crystal	space group	system	functional	remark	result
BiSb3SeTe5	-	sheet	PET-OMAD-S (machine-learned potential)	without LO-TO splitting	highest Γ-point phonon frequency 178 cm^-1
Ir-Ag-Cu-Al compound Ir₂AgCuAl₁₂	P3m1, trigonal	at 20 GPa	r2SCAN	-	relative volume change -13.54 %
LaB₁₂Pb	P4/mmm, tetragonal	-1% biaxial strain in the (001) plane	PET-MAD-S 1.6 (machine-learned potential)	-	strain energy E_s 2.484 meV atom⁻¹; average in-plane stress (tensile positive) -3.850 GPa
copper aluminum gallium oxide Cu₂AlGaO₄	P3̄m1, trigonal	-	LDA	-	calculated minimum vertical band gap 2.140 eV